Q: What does BEEF-vdW give for Rh<sub>4</sub>P<sub>4</sub>Se<sub>3</sub>S (space group R3)?
A: The cell volume per atom is 16.7 Å3/atom.

Task: estimate the HSE06 result for RuRhCoAl<sub>3</sub> (11-20) (space group P3m1) (6.2-Å-thick slab).
Answer: work function Φ 4.70 eV

Q: What does vdW-DF3-opt1 give for the (11-20) surface of K2CuIrH6 (space group P-3m1) (8.4 Å film)?
A: The theoretical direct band gap is 1.258 eV.

Q: What does r2SCAN give for Ca<sub>2</sub>PdAu<sub>3</sub>In<sub>2</sub> (space group P3m1)?
A: The electronic density of states near the Fermi level (within about 0.4 eV) is 0.416 states/eV per atom.

Task: estimate the HSE12s result for PtAg<sub>5</sub> (space group P-62m).
Answer: electronic density of states near the Fermi level (within about 0.2 eV) 0.227 states/eV per atom

Q: What does rev-vdW-DF2 give for FePdP (space group P4/nmm) (remark: doubtful: it includes the strain energy of another functional's geometry)?
A: The enthalpy of formation is -0.53 eV per atom.

Task: estimate the PBEsol result for the (11-20) surface of CoNi2Zn (space group R-3m) (7.5 Å film).
Answer: electronic density of states near the Fermi level (within about 0.2 eV) 1.176 states/eV per atom, spin polarisation of the electronic states near the Fermi level -64.84 % and largest single-site spin moment (m<sub>max</sub>) 1.911 Bohr magnetons

Task: estimate the PBEsol result for a (001) surface slab of AuIn (≈13 Å thick, In → Pd substitution at the outermost In sites).
Answer: mean nearest-neighbour (NN) spacing 2.721 angstrom, vertical height h between the lowest and highest atoms 10.64 angstrom and separation between a replacement atom and the closest atom in the rest of the thin film 2.683 angstrom